[r²SCAN] Sr₃Te₄O₁₁ (P1̄): m_h* at 24° from [101] = 2.7 m_0, m_h* at 18° from [110] = 12 m_0, m_h* at 11° from [011] = 22 m_0
[r2SCAN+rVV10] Bi₂ZnCs₄ (C222₁): hole mass parallel to the c-axis = 0.47 m_0, hole effective mass along a = 0.85 m_0, hole effective mass along the b axis = 0.93 m_0
[r²SCAN] Cd₂TlRb₂F₇ (I4/mmm): basal-plane hole effective mass = 1.3 m_0
[r2SCAN+rVV10] C₂₀H₁₆N₂O₂ (P1̄): hole band mass in a direction inclined at 28° to [100] = 0.95 m_0, m_h* at 12° from [111̄] = 5.8 m_0
[r²SCAN] UNiCaS₃ (Cmcm): hole effective mass along a = 1.7 m_0, hole mass parallel to the c-axis = 2.3 m_0, hole effective mass along the b axis = 2.4 m_0
[r²SCAN] Sr₃OS₂ (C2/c): hole mass 3° off the c-axis = 0.39 m_0, hole effective mass at 3° from the normal to the bc plane = 1.3 m_0, hole effective mass along the b axis = 2.9 m_0
[r²SCAN] K₄IO₅ (I4): basal-plane hole effective mass = 38 m_0, hole mass parallel to the c-axis = 20 m_0
[r2SCAN+U] FeLiNa₄F₈ (Cmmm): hole mass parallel to the c-axis = 5.4 m_0, hole effective mass along a = 18 m_0
[r²SCAN] CuSnP₂O₈ (P2₁/m): hole effective mass along a = 13 m_0, hole effective mass along the b axis = 15 m_0
[r2SCAN+rVV10] C₈H₂₀AlNO (P1̄): hole band mass in a direction inclined at 5° to [100] = 4.8 m_0, hole eff. mass (13° from ab-plane normal) = 20 m_0
[r2SCAN+rVV10] Na2(NH3)2B12H12 (P-3m1): basal-plane hole effective mass = 6.0 m_0, hole mass parallel to the c-axis = 4.2 m_0
[r²SCAN] gadolinium(III) oxide (Gd₂O₃) (R3̄c): basal-plane hole effective mass = 3.2 m_0, hole mass parallel to the c-axis = 3.1 m_0
[r2SCAN+rVV10] Cu₂K₃CsP₂ (Pm): hole effective mass along the b axis = 2.9 m_0, hole band mass in a direction inclined at 3° to [100] = 3.2 m_0, hole eff. mass (3° from ab-plane normal) = 24 m_0
[r²SCAN] Li2TlLaO4 (I-42m): basal-plane hole effective mass = 3.2 m_0, hole mass parallel to the c-axis = 3.0 m_0
[r²SCAN] MgEuH₄ (Cmc2₁): hole effective mass along a = 2.9 m_0, hole mass parallel to the c-axis = 5.4 m_0, hole effective mass along the b axis = 24 m_0
[r²SCAN] Cr₂AcNaO₈ (I4̄m2): basal-plane hole effective mass = 4.6 m_0, hole mass parallel to the c-axis = 9.5 m_0